alpha-Al2O3, Cu_Al defect, charge q = 0, 2S = 2, n_def = 1×10²⁰ cm⁻³, direction-averaged
functional: r²SCAN + T-matrix and Boltzmann transport
remark: this method missed its lab check; leaves out scattering by the defect's spin or reorientation
κ_L (300 K, defect mass perturbation only): 35.3 W/(m·K)
lattice thermal conductivity at 300 K with defect scattering from force-constant changes only: 38.5 W/(m·K)

zinc-blende InP [F-43m], As on In's site, charge +2, no free-carrier scattering, 1e20 defects/cm³
functional: r²SCAN + T-matrix and Boltzmann transport
remark: this method missed its lab check on dopants that give free carriers
κ_L (300 K, defect mass perturbation only): 48.2 W/(m·K)

β-Ga2O3 [C2/m, #12], vacancy on O's site, three-coordinate oxygen site adjoining two Ga-centered octahedra, 1 × 10^20 neutral defects per cm³, a > c > b setting
functional: PBEsol (partly with r²SCAN force constants) + T-matrix and Boltzmann transport
remark: the same calculation in r2SCAN missed its lab check; a lower structure may have been missed; this charge state may not be the stable one
a-axis phonon thermal conductivity at 300 K: 10.2 W/(m·K)
κ_ph (∥ b, T = 300 K): 16.7 W/(m·K)
lattice thermal conductivity perpendicular to the ab plane at 300 K: 13.6 W/(m·K)

cubic GaP, Si_P defect, 1×10²⁰ cm⁻³ of defects in the -1 charge state, neglecting phonon-carrier scattering
functional: PBEsol (partly with r²SCAN force constants) + T-matrix and Boltzmann transport
remark: the same calculation in r2SCAN missed its lab check on dopants that give free carriers; the defect's scattering is probably a little low
lattice thermal conductivity at 300 K with defect scattering from force-constant changes only: 79.7 W/(m·K)

C [Fd-3m, #227], F_i defect, 1×10²⁰ cm⁻³ of defects in the +1 charge state, neglecting phonon-carrier scattering
functional: PBEsol (partly with r²SCAN force constants) + T-matrix and Boltzmann transport
remark: the same calculation in r2SCAN missed its lab check on dopants that give free carriers; from a small supercell, whose images affect the defect strongly; rough, as an atom is too loosely held to be harmonic
phonon thermal conductivity k_ph at 300 K for a Casimir length of 20 nm: 67.7 W/(m·K)
phonon thermal conductivity k_ph at 300 K for a Casimir length of 100 nm: 202 W/(m·K)
phonon thermal conductivity k_ph at 300 K for a Casimir length of 1000 nm: 469 W/(m·K)

zincblende Ge0.5Si0.5, N_Ge defect, ordered host, q = 0, spin moment 1 μ_B, N relaxes away from the lattice site
functional: r²SCAN + T-matrix and Boltzmann transport
remark: this method missed its lab check; leaves out scattering by the defect's spin or reorientation; the real, disordered material conducts heat much less well
lattice thermal conductivity at 300 K for a defect concentration of 1 × 10¹⁷ cm⁻³: 127 W/(m·K)
κ_L at 300 K with 1 × 10¹⁸ defects/cm³: 124 W/(m·K)
κ_ph (T = 300 K, n_def = 1 × 10¹⁹ cm⁻³): 101 W/(m·K)
lattice thermal conductivity (LTC) with 1 × 10^20 defects/cm^3 at T = 300 K: 46.7 W/(m·K)
k_L (300 K, defect conc. 1e21 cm⁻³): 15.7 W/(m·K)

zincblende GaAs [F-43m, #216], Zr_Ga defect, 1×10²⁰ cm⁻³ of defects in the +1 charge state, neglecting phonon-carrier scattering
functional: HSE06 (partly with r²SCAN force constants) + T-matrix and Boltzmann transport
remark: the same calculation in r2SCAN missed its lab check on dopants that give free carriers; the defect's scattering is probably a little low; from a small supercell, whose images affect the defect strongly
lattice thermal conductivity at 300 K with defect scattering from force-constant changes only: 25.9 W/(m·K)

ZnInGaO4 [R3m], Ta on Zn's site, ordered model, charge +3, no free-carrier scattering, averaged over directions
functional: r²SCAN + T-matrix and Boltzmann transport
remark: this method missed its lab check on dopants that give free carriers; the defect's scattering is probably a little low; the real, disordered material conducts heat much less well
lattice thermal conductivity at 300 K for a defect concentration of 1 × 10¹⁷ cm⁻³: 24.7 W/(m·K)
κ_L at 300 K with 1 × 10¹⁸ defects/cm³: 24.5 W/(m·K)
κ_ph (T = 300 K, n_def = 1 × 10¹⁹ cm⁻³): 22.8 W/(m·K)
lattice thermal conductivity (LTC) with 1 × 10^20 defects/cm^3 at T = 300 K: 16.5 W/(m·K)
k_L (300 K, defect conc. 1e21 cm⁻³): 8.31 W/(m·K)

cubic BAs [F-43m], Be on B's site, charge -1, no free-carrier scattering, 1e20 defects/cm³
functional: r²SCAN + T-matrix and Boltzmann transport
remark: this method missed its lab check on dopants that give free carriers
κ_L (300 K, defect mass perturbation only): 1440 W/(m·K)
lattice thermal conductivity at 300 K with defect scattering from force-constant changes only: 303 W/(m·K)

rocksalt MgO, B_i defect, 1×10²⁰ cm⁻³ of defects in the +3 charge state, neglecting phonon-carrier scattering
functional: r²SCAN + T-matrix and Boltzmann transport
remark: this method missed its lab check on dopants that give free carriers; the defect's scattering is probably a little low
phonon thermal conductivity k_ph at 300 K for a Casimir length of 20 nm: 14.1 W/(m·K)
phonon thermal conductivity k_ph at 300 K for a Casimir length of 100 nm: 20.8 W/(m·K)
phonon thermal conductivity k_ph at 300 K for a Casimir length of 1000 nm: 27.8 W/(m·K)

3C-SiC, Gd_C defect, charge state +3, off-center Gd, free-carrier scattering neglected, defect concentration 1×10²⁰ cm⁻³
functional: HSE06 (partly with r²SCAN force constants) + T-matrix and Boltzmann transport
remark: the same calculation in r2SCAN missed its lab check on dopants that give free carriers; the defect's scattering is probably a little low; may not be converged in the phonon mesh; from a small supercell, whose images affect the defect strongly
phonon thermal conductivity k_ph at 300 K for a Casimir length of 20 nm: 25.5 W/(m·K)
phonon thermal conductivity k_ph at 300 K for a Casimir length of 100 nm: 46.8 W/(m·K)
phonon thermal conductivity k_ph at 300 K for a Casimir length of 1000 nm: 62.5 W/(m·K)

B4 ZnO, Cd_Zn defect, defect charge q = 0, orientation-averaged
functional: PBEsol (partly with r²SCAN force constants) + T-matrix and Boltzmann transport
remark: the same calculation in r2SCAN missed its lab check
lattice thermal conductivity at 300 K for a defect concentration of 1 × 10¹⁷ cm⁻³: 46.3 W/(m·K)
κ_L at 300 K with 1 × 10¹⁸ defects/cm³: 46.0 W/(m·K)
κ_ph (T = 300 K, n_def = 1 × 10¹⁹ cm⁻³): 43.3 W/(m·K)
lattice thermal conductivity (LTC) with 1 × 10^20 defects/cm^3 at T = 300 K: 33.0 W/(m·K)
k_L (300 K, defect conc. 1e21 cm⁻³): 17.1 W/(m·K)

diamond-cubic Ge [Fd-3m, #227], Se_Ge defect, q = +1, S = 1/2, no scattering by free electrons or holes
functional: HSE06 (partly with r²SCAN force constants) + T-matrix and Boltzmann transport
remark: the same calculation in r2SCAN missed its lab check on dopants that give free carriers; leaves out scattering by the defect's spin or reorientation; from a small supercell, whose images affect the defect strongly
lattice thermal conductivity at 300 K for a defect concentration of 1 × 10¹⁷ cm⁻³: 66.4 W/(m·K)
κ_L at 300 K with 1 × 10¹⁸ defects/cm³: 65.7 W/(m·K)
κ_ph (T = 300 K, n_def = 1 × 10¹⁹ cm⁻³): 60.2 W/(m·K)
lattice thermal conductivity (LTC) with 1 × 10^20 defects/cm^3 at T = 300 K: 39.6 W/(m·K)
k_L (300 K, defect conc. 1e21 cm⁻³): 15.2 W/(m·K)

BN [F-43m, #216], C_i defect, q = +1, S = 1/2, no scattering by free electrons or holes
functional: HSE06 (partly with r²SCAN force constants) + T-matrix and Boltzmann transport
remark: the same calculation in r2SCAN missed its lab check on dopants that give free carriers; the defect's scattering is probably a little low; leaves out scattering by the defect's spin or reorientation; from a small supercell, whose images affect the defect strongly
lattice thermal conductivity at 300 K for a defect concentration of 1 × 10¹⁷ cm⁻³: 903 W/(m·K)
κ_L at 300 K with 1 × 10¹⁸ defects/cm³: 882 W/(m·K)
κ_ph (T = 300 K, n_def = 1 × 10¹⁹ cm⁻³): 742 W/(m·K)
lattice thermal conductivity (LTC) with 1 × 10^20 defects/cm^3 at T = 300 K: 409 W/(m·K)
k_L (300 K, defect conc. 1e21 cm⁻³): 158 W/(m·K)

AlSb [F-43m], Sn on Sb's site, charge -1, no free-carrier scattering
functional: r²SCAN + T-matrix and Boltzmann transport
remark: this method missed its lab check on dopants that give free carriers; the defect's scattering is probably a little low; the change in the bonds probably reaches beyond the atoms calculated
lattice thermal conductivity at 300 K for a defect concentration of 1 × 10¹⁷ cm⁻³: 62.8 W/(m·K)
κ_L at 300 K with 1 × 10¹⁸ defects/cm³: 62.7 W/(m·K)
κ_ph (T = 300 K, n_def = 1 × 10¹⁹ cm⁻³): 61.4 W/(m·K)
lattice thermal conductivity (LTC) with 1 × 10^20 defects/cm^3 at T = 300 K: 52.9 W/(m·K)
k_L (300 K, defect conc. 1e21 cm⁻³): 32.3 W/(m·K)

bixbyite In2O3 [Ia-3, #206], Ga_In defect, In position of site symmetry S6, defect charge +2, defect density 1E20/cm³, electron-phonon scattering not included
functional: HSE06 (partly with r²SCAN force constants) + T-matrix and Boltzmann transport
remark: the same calculation in r2SCAN missed its lab check on dopants that give free carriers; the defect's scattering is probably a little low; rough, as an atom is too loosely held to be harmonic
lattice thermal conductivity at 300 K with defect scattering from force-constant changes only: 9.08 W/(m·K)